rhombohedral Cu$_3$YTe$_3$ in R$\bar{3}$ | DFT (r2SCAN) | ρ 6.58 g/cm³ | signed distance to the hull of all other phases (positive above) 44 meV atom⁻¹ | E$_{coh}$ per atom 3.84 eV/atom [expt.: Cu3YTe3 (trigonal, P-3): density 6.3 g/cm³ (X-ray)]
monoclinic KSiBO$_4$ in Cm | DFT (r2SCAN) | ρ 2.86 g/cm³ | signed distance to the hull of all other phases (positive above) 8 meV atom⁻¹ | E$_{coh}$ per atom 6.03 eV/atom
monoclinic palladium(II) chloride (PdCl$_2$) in C2/m | r²SCAN+rVV10 | ρ 4.34 g/cm³ | signed distance to the hull of all other phases (positive above) 39 meV atom⁻¹ | E$_{coh}$ per atom 3.01 eV/atom [expt.: PdCl2 (phase not stated): density 4.08 g/cm³ (291 K), cohesive energy 2.83 eV per atom (heats of formation)]
orthorhombic CaSnN2 in Pna21, No. 33 | DFT (r2SCAN) | ρ 4.70 g/cm³ | signed distance to the hull of all other phases (positive above) 25 meV atom⁻¹ | E$_{coh}$ per atom 4.31 eV/atom
tetragonal Sn$_2$MnLa in P4/nmm | DFT (r2SCAN) | ρ 6.70 g/cm³ | signed distance to the hull of all other phases (positive above) 36 meV atom⁻¹ | E$_{coh}$ per atom 3.95 eV/atom | density of states at the Fermi level 0.52 per eV per atom
BaCoAlO4 in Pm | r²SCAN+U | ρ 4.48 g/cm³ | signed distance to the hull of all other phases (positive above) 58 meV atom⁻¹
cubic BiAuCa$_2$ in Fm$\bar{3}$m | DFT (r2SCAN) | ρ 7.43 g/cm³
Y2Rh3Ga in R-3m | DFT (r2SCAN) | ρ 8.68 g/cm³ | signed distance to the hull of all other phases (positive above) -17 meV atom⁻¹ | E$_{coh}$ per atom 5.47 eV/atom | density of states at the Fermi level 0.45 per eV per atom
tetragonal ScLaGe in I4/mmm | DFT (r2SCAN) | ρ 5.45 g/cm³
TlMn2F5 in Cmmm | r²SCAN+U | ρ 5.74 g/cm³ | signed distance to the hull of all other phases (positive above) 33 meV atom⁻¹
orthorhombic manganese sulfate (MnSO$_4$) in Pmn2$_1$ | r²SCAN+U | ρ 3.41 g/cm³ | signed distance to the hull of all other phases (positive above) 10 meV atom⁻¹ [expt.: MnSO4 (α, Cmcm): density 3.46 g/cm³ (X-ray density, from lattice constants)]
hexagonal InAuTh in P6$_3$mc | DFT-PBE | ρ 11.77 g/cm³ | signed distance to the hull of all other phases (positive above) -36 meV atom⁻¹ | E$_{coh}$ per atom 4.47 eV/atom | density of states at the Fermi level 0.26 per eV per atom
cubic Ni$_2$MnAs in Fm$\bar{3}$m | DFT (r2SCAN) | ρ 8.36 g/cm³ | E$_{coh}$ per atom 4.03 eV/atom | density of states at the Fermi level 0.477 per eV per atom
orthorhombic Bi$_3$Sc$_2$K$_3$ in Pmmn | DFT (r2SCAN) | ρ 4.54 g/cm³ | signed distance to the hull of all other phases (positive above) 80 meV atom⁻¹ | E$_{coh}$ per atom 2.82 eV/atom
orthorhombic molybdenum borocarbide (Mo$_2$BC) in Cmcm | DFT (r2SCAN) | ρ 8.63 g/cm³ | signed distance to the hull of all other phases (positive above) 63 meV atom⁻¹ | E$_{coh}$ per atom 6.55 eV/atom | density of states at the Fermi level 0.36 per eV per atom [expt.: density 8.74 g/cm³ (from unit cell)]
hexagonal Ru$_3$Cr$_3$SiP$_2$ in P$\bar{6}$2m | DFT-PBE | ρ 7.58 g/cm³ | E$_{coh}$ per atom 5.33 eV/atom | density of states at the Fermi level 0.57 per eV per atom
orthorhombic Ru$_5$Th$_2$B$_4$ in Fmmm | DFT (r2SCAN) | ρ 10.83 g/cm³ | signed distance to the hull of all other phases (positive above) 19 meV atom⁻¹ | E$_{coh}$ per atom 6.77 eV/atom | density of states at the Fermi level 0.53 per eV per atom
cubic RhGdH$_3$ in Pm$\bar{3}$m | DFT (r2SCAN) | ρ 8.82 g/cm³ | E$_{coh}$ per atom 3.91 eV/atom | density of states at the Fermi level 0.31 per eV per atom
K3LiPt2O6 in C2/m, no spin | DFT-PBE | ρ 6.45 g/cm³ | E$_{coh}$ per atom 3.97 eV/atom
tetragonal Hf$_2$NiTe$_2$ in I4/mmm | r²SCAN+rVV10 | ρ 9.93 g/cm³ | E$_{coh}$ per atom 5.20 eV/atom | density of states at the Fermi level 0.552 per eV per atom
MgZrIrGa in F-43m | DFT (r2SCAN) | ρ 9.55 g/cm³ | E$_{coh}$ per atom 4.98 eV/atom
hexagonal SnKAs in P6$_3$mc | DFT-PBE | ρ 3.91 g/cm³ | signed distance to the hull of all other phases (positive above) 19 meV atom⁻¹ | E$_{coh}$ per atom 2.72 eV/atom
tetragonal Th$_2$AsP$_2$ in P4/nmm | DFT (r2SCAN) | ρ 8.18 g/cm³ | signed distance to the hull of all other phases (positive above) 53 meV atom⁻¹ | E$_{coh}$ per atom 5.75 eV/atom | density of states at the Fermi level 0.48 per eV per atom
LaAg in Pnma | DFT (r2SCAN) | ρ 7.15 g/cm³ | E$_{coh}$ per atom 3.67 eV/atom | density of states at the Fermi level 0.62 per eV per atom
rhombohedral PdNa$_3$H$_7$ in R$\bar{3}$m | DFT (r2SCAN) | ρ 2.48 g/cm³
monoclinic CN$_2$S$_2$Cl$_2$ in P2/c | r²SCAN+D4 | ρ 2.15 g/cm³ | signed distance to the hull of all other phases (positive above) 225 meV atom⁻¹
monoclinic TcTiBaRaO$_6$ in Cm | r²SCAN+rVV10 | ρ 7.64 g/cm³ | signed distance to the hull of all other phases (positive above) 13 meV atom⁻¹ | E$_{coh}$ per atom 6.19 eV/atom
tetragonal FeSrF$_4$ in I4/mcm | DFT-PBE | ρ 3.95 g/cm³ | signed distance to the hull of all other phases (positive above) 52 meV atom⁻¹ | E$_{coh}$ per atom 4.75 eV/atom
KCrS2 in R-3m | DFT (r2SCAN) | ρ 3.16 g/cm³ | signed distance to the hull of all other phases (positive above) -59 meV atom⁻¹ | E$_{coh}$ per atom 3.82 eV/atom
rhombohedral manganese antimony telluride (MnSb$_2$Te$_4$) in R$\bar{3}$m | DFT-PBE | ρ 6.06 g/cm³ | signed distance to the hull of all other phases (positive above) 35 meV atom⁻¹ | E$_{coh}$ per atom 2.82 eV/atom
monoclinic VNaCs$_2$O$_4$ in P2$_1$/m | r²SCAN+rVV10 | ρ 4.44 g/cm³ | E$_{coh}$ per atom 4.81 eV/atom
triclinic (C$_3$H$_3$N$_3$)$_2$(I$_2$) in P$\bar{1}$ | r²SCAN+D4 | ρ 2.30 g/cm³